{"compound": "beta-Si3N4", "system": "Si-site Ti (Ti_Si), total magnetic moment 0 μB for q = 0 and 1 μB for q = -1", "method": "HISS", "remark": "such barriers missed their lab check, and real ones can be far lower", "classical barrier for electron capture at charge state 0 (configuration-coordinate diagram) [eV]": 1.32, "electron capture barrier from Marcus theory (initial charge state 0) [eV]": 1.19, "activation barrier for capture of a hole at charge -1, Marcus model [eV]": 2.47}
{"compound": "In substituting for one Si atom in the outermost atomic layer of Si-terminated NiSi2(111)", "method": "rev-vdW-DF2", "signed vertical distance of In above the clean slab's top atoms [Å]": 0.65, "off-center displacement of In [Å]": 0.65, "d_min(In–Ni) [Å]": 2.65, "d_min(In–Si) [Å]": 3.03, "atoms-in-molecules (AIM) charge of indium [e]": 0.43, "maximum displacement of the host atoms [Å]": 0.05}
{"compound": "the reaction Ru(CH2CHCHCH2)(CO)3(g) + 2 N2H4(g) → Ru(s) + 4 HCN(g) + 3 CO(g) + 5 H2(g)", "method": "CCSD(T) with measured sublimation enthalpies", "ΔH(298 K) of reaction [eV]": 4.05}
{"compound": "half-monolayer (2×1) phase of O in triply coordinated sites on Mo(110)", "system": "surface Mo atom (bonded to O and 10 Mo, and to N of the adsorbate; 1.0 Å below the adsorbate-free surface's top heavy atom) beside intact adsorbed 1,2,4-triazole, coverage 0.89 × 10¹⁴ cm⁻²", "method": "r²SCAN+rVV10", "interatomic distance between bonded Mo and O atoms [Å]": 2.09, "length of the shortest molybdenum–molybdenum bond [Å]": 2.61, "maximum Mo–Mo bond length [Å]": 3.26, "interatomic distance of the Mo-N bond (substrate to adsorbate) [Å]": 2.27}
{"compound": "HF on Ni/Si-terminated NiSi(111)", "method": "optB88-vdW//rev-vdW-DF2", "remark": "the same calculation in rev-vdW-DF2 missed its lab check", "adsorption energy ΔE_ads (exothermic negative) [eV]": -0.26}
{"compound": "gas-phase dissociative electron attachment e⁻ + ZrCl3(SMe) → ZrCl2(SMe) + Cl⁻", "method": "B2GP-PLYP-D3(BJ)//ωB97X-D3(BJ)", "remark": "not checked against measurements", "thermochemical threshold Eth(0 K) [eV]": 1.56}
{"compound": "substitutional Cl at the Si site 0.4 Å below the Sc-terminated ScSi(010) surface", "system": "axes c < a < b, Cl relaxes off the site", "method": "RPBE on rescaled rev-vdW-DF2 geometries", "remark": "the same calculation in rev-vdW-DF2 missed its lab check on pure metals", "substitution energy of Cl for Si (Cl referenced to gas-phase HCl minus ½ H2, Si to solid Si) [eV]": -0.73}
{"compound": "bare Ir(111) surface", "system": "C atom (in C4MoO4; bonded to O and Mo; one of 3 alike) of reacted Mo(CO)6 (split into C4MoO4 (on Ir) and 2 × CO (on Ir)), coverage 0.98 × 10¹⁴ cm⁻²", "method": "r²SCAN+rVV10", "remark": "other products may be lower", "interatomic distance between bonded C and O atoms [Å]": 1.14, "interatomic distance between bonded C and Mo atoms [Å]": 2.04, "perpendicular height above the outermost heavy atom of the adsorbate-free substrate [Å]": 3.0}